DFT results

Q: What does r²SCAN+rVV10 with HSE06 band edges give for interstitial Sr (Srᵢ) in Sr₃AlP₃ [Cmce, No. 64] (in the growth limit that most favours this defect) (remark: further charges may be stable)?
A: The formation energy (EF = Eg/2) is 2.40 eV.

Task: estimate the r²SCAN with HSE06 band edges result for interstitial O (Oᵢ) in y-Y₂Si₂O₇ (in the growth limit that most favours this defect).
Answer: formation energy (EF = Eg/2) 0.38 eV

Task: estimate the r²SCAN with HSE06 band edges result for interstitial La in LaAlO3 [Cmcm] (in the growth that favours it most) (remark: further charges may be stable).
Answer: formation energy (EF = Eg/2) -1.33 eV

Task: estimate the r²SCAN with HSE06 band edges result for a vacant Se site (VSe) in ZnBeSe₂ [I4̄2d, No. 122] (in the growth limit that most favours this defect) (remark: further charges may be stable).
Answer: formation energy (EF = Eg/2) 2.16 eV

Task: estimate the r²SCAN with HSE06 band edges result for Mo on the In site (MoIn) in In₂MoO₆ [P4₂/mnm, No. 136] (in the growth limit that most favours this defect) (remark: further charges may be stable; Its formation energy is below zero at every Fermi level, so either the crystal takes up this defect in bulk, or a competing phase that would limit it isn't listed).
Answer: formation energy (EF = Eg/2) -4.25 eV

Q: What does r²SCAN with HSE06 band edges give for a vacant I site (VI) in Mg₈B₅N₁₀I [Imma, No. 74] (in the growth limit that most favours this defect)?
A: The formation energy (EF = Eg/2) is 0.90 eV.

Q: What does r²SCAN+rVV10 with HSE06 band edges give for Se vacancy in Zn2TeSe [R3m] (in the growth that favours it most)?
A: The formation energy (EF = Eg/2) is 2.09 eV.

Q: What does r²SCAN+rVV10 with HSE06 band edges give for a vacant In site (VIn) in InAs (in the growth limit that most favours this defect)?
A: The formation energy (EF = Eg/2) is 2.32 eV.

Q: What does r²SCAN+rVV10 with HSE06 band edges give for a vacant Te site (VTe) in Mg₂Cd₂Te₃Se [C2, No. 5] (lattice site 2a (0 0.26 0), growth environment most favourable for its incorporation) (remark: further charges may be stable)?
A: The formation energy (EF = Eg/2) is 1.96 eV.

Q: What does r²SCAN with HSE06 band edges give for a vacant Ga site (VGa) in Ga₂SiS [I4̄2d, No. 122] (in the growth limit that most favours this defect) (remark: further charges may be stable)?
A: The formation energy (EF = Eg/2) is 1.54 eV.

Task: estimate the r²SCAN with HSE06 band edges result for S vacancy in NdPS [Pnma] (site 4c at 0.48 0.25 0.69, in the growth that favours it most).
Answer: formation energy (EF = Eg/2) 1.20 eV

Task: estimate the r²SCAN+rVV10 with HSE06 band edges result for Sr incorporated on the Ag sublattice (SrAg) in Ag₂CdGeTe₂Se₂ [C2, No. 5] (in the growth limit that most favours this defect).
Answer: formation energy (EF = Eg/2) 1.41 eV

Q: What does r²SCAN+rVV10 with HSE06 band edges give for interstitial Sc (Scᵢ) in ScI₃ [R3̄, No. 148] (in the growth limit that most favours this defect) (remark: further charges may be stable)?
A: The formation energy (EF = Eg/2) is -1.14 eV.

Task: estimate the r²SCAN with HSE06 band edges result for H in an interstitial position (Hᵢ) in Cu₂CdSiSe₂S₂ [C2, No. 5] (in the growth limit that most favours this defect).
Answer: formation energy (EF = Eg/2) 1.83 eV

Task: estimate the r²SCAN with HSE06 band edges result for interstitial H in InGa7N8 [Cm] (in the growth that favours it most).
Answer: formation energy (EF = Eg/2) 1.52 eV

Task: estimate the r²SCAN+rVV10 with HSE06 band edges result for Cu on the La site (CuLa) in La₃CuSnSe₇ [P6₃, No. 173] (in the growth limit that most favours this defect) (remark: further charges may be stable).
Answer: formation energy (EF = Eg/2) 1.29 eV

Q: What does r²SCAN with HSE06 band edges give for H in an interstitial position (Hᵢ) in CaGa₂As₂ [R3̄m, No. 166] (in the growth limit that most favours this defect)?
A: The formation energy (EF = Eg/2) is 1.30 eV.

Task: estimate the r²SCAN with HSE06 band edges result for Al incorporated on the Zn sublattice (AlZn) in 10H-ZnS (lattice site 2a (0 0 0.2), growth environment most favourable for its incorporation).
Answer: formation energy (EF = Eg/2) -0.35 eV

Q: What does r²SCAN with HSE06 band edges give for interstitial Au (Auᵢ) in Au₃ScO₆ [P1̄, No. 2] (in equilibrium with the host's decomposition products) (remark: further charges may be stable)?
A: The formation energy (EF = Eg/2) is 3.50 eV.

Q: What does r²SCAN with HSE06 band edges give for Sb incorporated on the Al sublattice (SbAl) in Al₇BN₈ [Cm, No. 8] (4b site (0.34, 0.24, 0.17), under growth conditions most favorable to the defect)?
A: The formation energy (EF = Eg/2) is 3.76 eV.

Task: estimate the r²SCAN+rVV10 with HSE06 band edges result for a vacant Ga site (VGa) in gamma-GaSe (lattice site 3a (0 0 0.1), growth environment most favourable for its incorporation) (remark: further charges may be stable).
Answer: formation energy (EF = Eg/2) 1.44 eV

Q: What does r²SCAN with HSE06 band edges give for O vacancy in Ca4AsPO [I4mm] (in the growth that favours it most) (remark: further charges may be stable)?
A: The formation energy (EF = Eg/2) is 0.11 eV.

Task: estimate the r²SCAN+rVV10 with HSE06 band edges result for a vacant Cd site (VCd) in Cd₂Sn₂SbP₃ [C2, No. 5] (in the growth limit that most favours this defect) (remark: further charges may be stable).
Answer: formation energy (EF = Eg/2) 1.74 eV

Task: estimate the r²SCAN with HSE06 band edges result for a vacant Si site (VSi) in Zn₂GeSiP₄ [I4̄, No. 82] (in the growth limit that most favours this defect).
Answer: formation energy (EF = Eg/2) 1.94 eV

Task: estimate the r²SCAN with HSE06 band edges result for Mg incorporated on the Cu sublattice (MgCu) in Cu₆SnWSe₈ [F4̄3m, No. 216] (in the growth limit that most favours this defect) (remark: further charges may be stable).
Answer: formation energy (EF = Eg/2) 0.78 eV

Q: What does r²SCAN+rVV10 with HSE06 band edges give for interstitial In (Inᵢ) in BiIn₃Te₆ [P2₁/m, No. 11] (in the growth limit that most favours this defect)?
A: The formation energy (EF = Eg/2) is 1.11 eV.

Q: What does r²SCAN+rVV10 with HSE06 band edges give for F incorporated on the Te sublattice (FTe) in BiInTe₂ [R3m, No. 160] (lattice site 3a (0 0 0.59), growth environment most favourable for its incorporation) (remark: The perfect crystal gains by a distortion that a defect or a carrier set off in another calculation, so it is probably unstable at 0 K, and these numbers are for the undistorted form)?
A: The formation energy (EF = Eg/2) is 0.65 eV.

Q: What does r²SCAN with HSE06 band edges give for K incorporated on the Ba sublattice (KBa) in Ba₃SrZn₂W₂O₁₂ [R3m, No. 160] (lattice site 3a (0 0 0.25), growth environment most favourable for its incorporation)?
A: The formation energy (EF = Eg/2) is 0.20 eV.

Q: What does r²SCAN with HSE06 band edges give for Tm incorporated on the Sr sublattice (TmSr) in α-SrSiO₃ (8f site at (0.09, 0.24, 0.5), most favorable growth conditions for the defect) (remark: further charges may be stable)?
A: The formation energy (EF = Eg/2) is -0.31 eV.

Q: What does r²SCAN+rVV10 with HSE06 band edges give for Br incorporated on the Se sublattice (BrSe) in Mg₂TeSe [Cm, No. 8] (lattice site 2a (0.93 0 0.29), growth environment most favourable for its incorporation)?
A: The formation energy (EF = Eg/2) is 0.01 eV.

Q: What does r²SCAN+rVV10 with HSE06 band edges give for F incorporated on the Te sublattice (FTe) in W₃Te₂Se₄ [P6̄m2, No. 187] (in the growth limit that most favours this defect)?
A: The formation energy (EF = Eg/2) is 1.18 eV.

Task: estimate the r²SCAN with HSE06 band edges result for a vacant H site (VH) in novgorodovaite (Ca₂(C₂O₄)Cl₂·2H₂O) (in equilibrium with the host's decomposition products).
Answer: formation energy (EF = Eg/2) 1.73 eV